Computed values

Compound  Case  Theory  Nb 4d share of the extra electron's orbital in the relaxed anion [%]  Cl 3p share of the extra electron's orbital in the relaxed anion [%]  Share of the extra electron's orbital in the relaxed anion that lies outside the free atoms' occupied shells [%]  Root-mean-square radius of the extra electron's orbital in the relaxed anion [Å]
gaseous NbCl5(PMe3)  name: pentachloro(trimethylphosphine)niobium  ωB97M-V//ωB97X-D3(BJ)  69  25  5  1.7